With PET-OMAD-S (machine-learned potential), we obtain for NbMoN2 [P-6m2, no. 187] a bulk elastic modulus of 319 GPa.

Calculations on TiTa2NbC4 [R3m, no. 160] with PET-OMAD-S (machine-learned potential) yield a bulk elastic modulus of 278 GPa.

With DFT (LDA), we obtain for WVO4 [Cmmm, no. 65] a bulk elastic modulus of 299 GPa.

With MACE-MPA-0+D3(BJ) (machine-learned potential), we obtain for SnZnSe2 [R3m] a bulk elastic modulus of 29 GPa.

Calculations on In2VPO8 [Amm2, no. 38] with CHGNet 0.3.0 (machine-learned potential) yield a bulk elastic modulus of 65 GPa.

Calculations on In3AlN4 [Pmmm, no. 47] with MACE-MPA-0 (machine-learned potential) yield a bulk elastic modulus of 188 GPa.

With EAM (force field), we obtain for Pt2Ni3Cu [P2/m] a bulk elastic modulus of 192 GPa.

Calculations on CdHgPI [Pmm2, no. 25] with DFT-PBEsol yield a bulk elastic modulus of 36 GPa.

Calculations on BaSrTiSnO6 [I-4, no. 82] with SevenNet-l3i5 (machine-learned potential) yield a bulk elastic modulus of 151 GPa.

Calculations on CuAlI4 [C2/m, no. 12] with PET-OMAD-S+D3(BJ) (machine-learned potential) yield a bulk elastic modulus of 36 GPa.

With rigid-ion Morse (force field), we obtain for TiSnSiO6 [P1, no. 1] a bulk elastic modulus of 59 GPa.

With PET-MAD-S 1.6 (machine-learned potential), we obtain for Ta2VW3 [Cmmm] a bulk elastic modulus of 196 GPa.

With PET-MAD-S 1.6 (machine-learned potential), we obtain for Ga5N4As [Cm, no. 8] a bulk elastic modulus of 149 GPa.

Calculations on Al3GaTe2SeS [P3m1, no. 156] with PET-OMAD-S+D3(BJ) (machine-learned potential) yield a bulk elastic modulus of 33 GPa.

With MACE-MPA-0 (machine-learned potential), we obtain for MnFe2Pt2Ni7 [Pmm2, no. 25] a bulk elastic modulus of 206 GPa.

Calculations on MgZnGe2O6 [R3, no. 146] with DFT-PBE yield a bulk elastic modulus of 162 GPa.